- amorphous In-Ga-Zn-O (In:Ga:Zn = 1:4:1), O atom (neighbours Ga at 1.83 Å (which has 4 O), Ga at 1.92 Å (5 O), In at 2.12 Å (6 O); 3.65 Å from the defect) at an O vacancy (charge 0; the missing O was bonded to 1 In and 2 Ga; nearest metals In at 1.2 Å, Ga at 1.6 Å, Ga at 3.2 Å, Ga at 3.3 Å and Ga at 3.4 Å): r²SCAN (remark: not checked against measurements; a learned potential made the glass; includes a lasting rearrangement of the glass; with the core hole its sign may differ) initial-state O 1s binding-energy shift (relative to its element's mean in the defect-free film) 0.20 eV, initial-state O 1s binding-energy shift (relative to the same atom without the defect) 0.80 eV
- reaction Ru(Me-amd)2(CO)2* → Ru(CH3NC(CH3)NCH2)(Me-amd)(CO)2* + H* on Ru(0001) precovered with 15.7 Zn per nm², 1.59 nm² cell, Me-amd: N,N'-dimethylacetamidinate: optB88-vdW//rev-vdW-DF2 (remark: the same calculation in rev-vdW-DF2 missed its lab check on clean surfaces' barriers; the clean surface was searched harder than the layer; it binds differently on the clean surface) energy of the transition state less that on the clean surface, both relative to the gas 4.68 eV
- gaseous Y(NMe2)3⁺, doublet, cation of: tris(dimethylamido)yttrium: ωB97X-D3(BJ) zero-point energy 6.614 eV
- bromine-doped 2H-MoS2 (P63/mmc) at a doping level of 7.7×10²⁰ atoms/cm³ (2.08% S-site substitution), bulk vdW solid, neutral dopant array, undoped-host lattice parameters from r2SCAN+rVV10, site point group 3m, SOC off: HSE06 on r2SCAN+rVV10 geometries (remark: not checked against measurements; another form is close in energy, and other methods may prefer it; unreliable, as the coarse k-mesh may polarize the carriers falsely; its carriers are neither clearly free nor bound) spin splitting of the valence band edge (minority minus majority) 0.047 eV, spin splitting of the conduction band edge (minority minus majority) -0.011 eV
- single Ca atom on unsupported 1H-phase WSe2 monolayer with a W vacancy and three of the Se atoms bonded to it also missing, cut from the upper face: r2SCAN+rVV10 (remark: not checked against measurements; leaving the opening costs more) barrier to pass through the sheet from where it lands (from above) 0.85 eV, barrier to pass through the sheet from where it lands (from below) 0.54 eV, barrier to pass through the sheet from its deepest site 0.99 eV
- OH-terminated α-Al2O3(0001) with 15.3 bridging OH nm⁻², band of the antisymmetric Al-O stretch of O bonded to three Al (one mode per cell) at the reacting site after the step O-SiMe3* + AlMe3 → O-AlMe2* + SiMe4 (earlier: SiMe3(NMe2) binds at O-H and loses NMe2 as HNMe2), 1.4 nm² surface cell: r2SCAN+rVV10 (remark: such values missed their lab check in r2SCAN+rVV10; the product may have lower forms) harmonic wavenumber 787 cm-1, harmonic wavenumber with D in place of H 789 cm-1
- Zn(C2H8N2)3²⁺ (aq), octahedral, singlet, ligand bound by 6 amine N; ligand, in any protonation state: ethylenediamine: B3LYP-D4/C-PCM with no outer waters highest harmonic wavenumber 3564 cm-1
- wet-etch reaction in which aqueous OH⁻ breaks the Si-Si bond of silicon modeled as a Si(SiH3)F2-SiH3 cluster, 1 further explicit water, etchant at 1 mol/L, associative path: LC-ωPBE-D3(BJ)/SMD//B3LYP-D4 (remark: this method missed its lab check; with so few waters the separated reactants lie too high, so the etchant seems too reactive) Gibbs energy of the reactant complex relative to the separated reactants (25 °C) 30.5 kJ/mol, Gibbs energy of the intermediate relative to the separated reactants (adduct, 25 °C) -83.1 kJ/mol, Gibbs energy of the second transition state relative to the separated reactants (Si-Si breaks and H transfer, 25 °C) -27.3 kJ/mol, Gibbs energy of the product complex relative to the separated reactants (25 °C) -182.5 kJ/mol
- ZrC (Fm-3m), Ag on C's site: r²SCAN (remark: not checked against measurements) solution energy (against bulk Ag and diamond) 4.50 eV
- a parallel bilayer of CdI2-type ZnCl2 on HfS2 in AbC BcA stacking, sites lettered from the bottom, anions in capitals, strained to a common lattice: DFT-LDA (remark: not checked against measurements) energy relative to AbC AbC stacking 12.64 meV per unit cell, interlayer spacing between the facing atomic planes 2.994 Å, electrostatic potential step (vacuum above minus below) 60.5 mV, interlayer shear mode of rigid layers 13.1 cm-1, interlayer breathing mode of rigid layers 34.1 cm-1
- gaseous SiI(NMe2)2, name: bis(dimethylamido)iodosilicon: G0W0@ωB97X-D3(BJ)//ωB97X-D3(BJ) (remark: not checked against measurements) binding energy of occupied level 13 (counted from the highest, with levels of like energy grouped) 14.2 eV, binding energy of occupied level 14 (counted from the highest, with levels of like energy grouped) 15.2 eV, binding energy of occupied level 15 (counted from the highest, with levels of like energy grouped) 15.5 eV, binding energy of occupied level 16 (counted from the highest, with levels of like energy grouped) 15.8 eV, binding energy of occupied level 17 (counted from the highest, with levels of like energy grouped) 16.3 eV, binding energy of occupied level 18 (counted from the highest, with levels of like energy grouped) 17.3 eV
- Re-doped In2O3 (Ia-3, 9.5×10²⁰ cm⁻³, 3.12% of In sites substituted), periodic supercell, dopant charge state q = 0, site next to 6 O, undoped r2SCAN cell parameters, site point group -3, SOC not included: TASK on r2SCAN geometries (remark: not checked against measurements) mean energy of the majority-spin Re d level in the conduction band (above the valence band edge) 5.70 eV, bottom of the majority-spin Re d level in the conduction band (above the valence band edge) 5.51 eV, top of the majority-spin Re d level in the conduction band (above the valence band edge) 5.95 eV, filling of the majority-spin Re d level in the conduction band 0.0 %, share on Re of the majority-spin Re d level in the conduction band 35 %
- baddeleyite (zirconium(IV) oxide), Au_Zr defect, charge -2, spin 1/2, about C1 symmetry, nucleus: O with 1 Au at 2.09 Å and 3 Zr at 2.09 to 2.24 Å, 2.09 Å from the atom with the most spin: HSE isotropic ¹⁷O hyperfine coupling a -49.5 MHz, axial ¹⁷O hyperfine coupling b (A∥ = a + 2b) -12.6 MHz, quadrupole coupling eQVzz/h of ¹⁷O -2.83 MHz, field-gradient asymmetry η 0.14, net spin on the atom (in its Voronoi cell) 0.075 electrons, net s spin on the atom (in its PAW sphere) 0.006 electrons
- MgAl2O4 spinel (Fd-3m), interstitial Pd: r²SCAN (remark: the spin is unsure; a lower state may be missing; the guest may have taken a host atom's site) unpaired electrons (charge +4) 0.0
- the gas-phase protolysis WCl2F4 + HCl → WCl3F3 + HF: transition-state theory with Eckart tunneling on ωB97M-V//ωB97X-D3(BJ) (remark: this method missed its lab check on rates) log10 of the rate constant in cm³ molecule⁻¹ s⁻¹ (100 °C, high-pressure limit) -28.0, log10 of the rate constant in cm³ molecule⁻¹ s⁻¹ (200 °C, high-pressure limit) -24.8, log10 of the rate constant in cm³ molecule⁻¹ s⁻¹ (300 °C, high-pressure limit) -22.8, log10 of the rate constant in cm³ molecule⁻¹ s⁻¹ (400 °C, high-pressure limit) -21.3
- gaseous Lu(C10H10F7O2)3(phen) (C10H10F7O2 has SMILES CC(C)(C)C(=O)C=C([O-])C(F)(F)C(F)(F)C(F)(F)F), of the crystal in space group P21/c, Z = 4 (primitive cell), hypothetical packing adopted from the Dy analogue: rev-vdW-DF2 dipole moment 9.50 D, mean Lu-O bond length 2.257 Å, mean Lu-N bond length 2.499 Å
- a free-standing (100) film of 6 cation layers cut from non-polar orthorhombic (Pbcn) Hf0.5Zr0.5O2, indexed on a 4.9 × 5.7 × 5.2 Å cell, Hf and Zr in alternate planes, with 2 H2O taken up on each face per 30 Å² cell: r2SCAN on r2SCAN+rVV10 geometries (remark: the same calculation in r2SCAN+rVV10 missed its lab check; the bare film is only metastable) energy change from the bare film (per H2O taken up, negative if favorable) -1.947 eV
- Pt(MeCp)Me3 adsorbed on GaN(0001), with NH2 on three in four of the top Ga atoms and NH3 on the rest, coverage 0.95 per nm², intact: r2SCAN+rVV10 (remark: the slab has an unscreened polarization field) shortest nonbonded distance from adsorbate H to surface N 2.58 Å, largest change in Pt-C bond length on adsorption -0.016 Å
- interstitial hydrogen in amorphous gallium zinc oxide (Ga:Zn = 2:1), 168-atom supercell, sample 1: HSE06 (relaxed in HSE06) + transition-state theory with r2SCAN prefactors (remark: a learned potential made the glass; the activation energy is too high, to judge by measurements) log10 of the defect's diffusivity in cm²/s (charge +1, at 100 °C) -16.1, log10 of the defect's diffusivity in cm²/s (charge +1, at 200 °C) -12.9
- clean monoclinic HfO2(-111) slab, C atom (in C3H5O2; bonded to 2 O and C) of reacted EtCOOH (split into C3H5O2 (on Hf) and H (on O)), surface concentration Γ = 0.76 nm⁻²: HSE06 ΔSCF on r2SCAN+rVV10 geometries (remark: not checked against measurements; other products may be lower; less sure, as electrons probably drifted into a level that the hole pulls down) core-level C 1s binding-energy shift (relative to C bonded to 2 O and C in gaseous EtCOOH) -1.05 eV
- monoclinic gallium sesquioxide, Ta_Ga defect, charge +1, spin 1/2, on the Ga site with 6 O at a mean 2.00 Å, about Cs symmetry, nucleus: O with 2 Ga at 1.85 to 1.97 Å and 1 Ta at 2.01 Å, 2.01 Å from the atom with the most spin, mean of 2 alike: r2SCAN on HSE06 geometries (remark: sensitive to the k-mesh; the sign means little, as η is near 1) quadrupole coupling eQVzz/h of ¹⁷O -3.08 MHz
- alpha-cristobalite SiO2 (101) surface carrying 4.9 × 10¹⁴ single silanols/cm², band of the C-C stretch of CH bonded to two C and Ru (the lower in wavenumber of 2 such; one mode per cell) at the reacting site before the step O-Ru(C5H5)* + H2O + H2O → O-Ru(OH)* + CpH + H2O (earlier: RuCp2 binds at O-H and loses Cp as CpH), 1.6 nm² surface cell: GGA-PBEsol (remark: not checked against measurements) infrared intensity (per cell, field normal to the surface) 6.7 km/mol
- Ta4N5 (I4/m, no. 87), Pt_N defect, lowest-energy inequivalent site: r²SCAN Bader charge of Pt -0.86 e, magnetic moment of Pt 0 μB, relaxation volume 8.5 Å³, shortest Pt-N distance 2.46 Å, shortest Pt-Ta distance 2.56 Å
- bare AlN(10-10), surface Al atom (bonded to 3 N, and to F of the adsorbate; 0.1 Å below the adsorbate-free surface's top heavy atom) beside reacted hexafluoroacetylacetone (enol) (split into C5H2F5O2 (on Al and N) and F (on Al)), coverage 1.08 per nm²: PBEsol ΔSCF on r2SCAN+rVV10 geometries (remark: its lab check passed, but had no case like this; its calibration, in a metal, may not carry over; other products may be lower) core-level Al 2p3/2 binding energy (from the vacuum level of the adsorbate-free surface, calibrated to one measured line) 78.34 eV
- cubic scandium sesquioxide, N_O-H_i associate, ground-state structure at each charge state q: r²SCAN (remark: the pair may not be bound; not checked against measurements) lowest principal value of the elastic dipole (positive if it expands the crystal) (charge -2, Fermi level at the valence band top) 6.0 eV, middle principal value of the elastic dipole (positive if it expands the crystal) (charge -2, Fermi level at the valence band top) 9.0 eV, highest principal value of the elastic dipole (positive if it expands the crystal) (charge -2, Fermi level at the valence band top) 10.2 eV
- Ti2N (P42/mnm), B trapped at a vacancy of Ti: RPBE on rescaled r2SCAN geometries (remark: not checked against measurements) log10 of the vacancies per host atom needed to trap half of the B (100 °C) -3.0, log10 of the vacancies per host atom needed to trap half of the B (400 °C) -1.7, log10 of the vacancies per host atom needed to trap half of the B (800 °C) -1.0
- P63mc 4H-SiC with 6.25% Be occupancy of the C sublattice (3.0×10²¹ cm⁻³), neutral impurity under periodic boundary conditions, cubic-like (k) site surrounded by 4 Si, site-symmetry group 3m, cell held at the undoped r2SCAN lattice, without spin-orbit coupling: r²SCAN (remark: not checked against measurements; another form is close in energy, and other methods may prefer it; the valence band edge is ill-defined) calculated mean energy of the third-lowest majority-spin impurity band in the gap (above the valence band edge) 1.35 eV, calculated bottom of the third-lowest majority-spin impurity band in the gap (above the valence band edge) 0.77 eV, calculated top of the third-lowest majority-spin impurity band in the gap (above the valence band edge) 2.05 eV, filling of the third-lowest majority-spin impurity band in the gap 33 %, share on Be of the third-lowest majority-spin impurity band in the gap 30 %, share on Be's neighbors of the third-lowest majority-spin impurity band in the gap 36 %
- Mo(110)/a-SiO2/Mo(110) stack with 1.8 extra O atoms per nm², interstitial C (0.3 Å outside the electrode's outer plane; nearest its centre are C at 0.0 Å, Mo at 2.0 Å and Mo at 2.0 Å) in a stack: PBEsol on r2SCAN geometries (remark: atoms' shifts narrowly missed their lab check; one small model of the interface; the stack has a lower, rebuilt form) initial-state Mo 3d binding-energy shift caused by the defect (one atom 3.6 Å from the defect's centre, the lower in value of 2 sorts there) -0.01 eV, initial-state Mo 3d binding-energy shift caused by the defect (one atom 3.6 Å from the defect's centre, the higher in value of 2 sorts there) 0.07 eV, initial-state Si 2p binding-energy shift caused by the defect (one atom 3.6 Å from the defect's centre) 0.09 eV, initial-state O 1s binding-energy shift caused by the defect (one atom 3.7 Å from the defect's centre) 0.76 eV, initial-state Mo 3d binding-energy shift caused by the defect (mean over 2 atoms 3.7 Å from the defect's centre) 0.00 eV, initial-state O 1s binding-energy shift caused by the defect (one atom 3.8 Å from the defect's centre) 0.12 eV
- rocksalt magnesium monoxide, Li_Mg-N_O associate, charge +1, spin 1/2, about C1 symmetry, nucleus: O with 1 N at 1.44 Å, 1 Li at 1.92 Å and 3 Mg at 1.99 to 2.28 Å, 1.44 Å from the atom with the most spin: HSE (remark: this charge is never the stable one) isotropic ¹⁷O hyperfine coupling a -14.8 MHz, axial ¹⁷O hyperfine coupling b (A∥ = a + 2b) -26.8 MHz, quadrupole coupling eQVzz/h of ¹⁷O -13.4 MHz, field-gradient asymmetry η 0.40, net spin on the atom (in its Voronoi cell) 0.141 electrons, net s spin on the atom (in its PAW sphere) 0.003 electrons
- antiferrodistortive strontium titanium trioxide, Os_Ti defect, charge +1, spin 3/2, about C1 symmetry, nucleus: O with 1 Os at 1.93 Å, 1 Ti at 2.06 Å and 2 Sr at 2.73 to 2.75 Å, 1.93 Å from the atom with the most spin: r2SCAN on HSE06 geometries (remark: some of the distortion may be the host's own) quadrupole coupling eQVzz/h of ¹⁷O -3.91 MHz, net spin on the atom (in its Voronoi cell) 0.174 electrons
- (001)-oriented anatase TiO2 after surface hydroxylation (4.7 × 10¹⁴ terminal OH groups/cm²), O atom (in C2H8NOTi; bonded to H and Ti) of the adsorbed product of the step (O)2Ti(NMe2)2* + H2O → (O)2Ti(NMe2)(OH)* + HNMe2 (earlier: Ti(NMe2)4 binds at O-H and loses NMe2 as HNMe2, then the grafted group loses NMe2 as HNMe2 to another O-H), surface concentration Γ = 0.78 nm⁻²: r2SCAN ΔSCF on r2SCAN+rVV10 geometries (remark: its lab check passed, but had no case like this; the real surface's full reconstruction is left out; one NMe2 had taken a further hydrogen beforehand, which the equation doesn't show; the product may have lower forms) core-level O 1s binding energy (from the vacuum level of the adsorbate-free surface, calibrated to one measured line) 537.60 eV, core-level O 1s binding-energy shift (relative to the substrate's own line) 1.95 eV, initial-state part of the O 1s shift (relative to the substrate's own line) 0.38 eV, final-state (screening) part of the O 1s shift (relative to the substrate's own line) 1.57 eV
- amorphous Ga-Zn-O with Ga:Zn = 1:1, Zn atom (bonded to 4 O; 2.51 Å from the defect) at an O vacancy (charge +2; the missing O was bonded to 2 Ga and 1 Zn; nearest metals Ga at 1.8 Å, Zn at 2.5 Å, Ga at 2.6 Å, Ga at 2.7 Å and Ga at 3.4 Å): LAK on r2SCAN geometries (remark: such values missed their lab check; a learned potential made the glass; includes a lasting rearrangement of the glass) quadrupole coupling C_Q of ⁶⁷Zn -23.4 MHz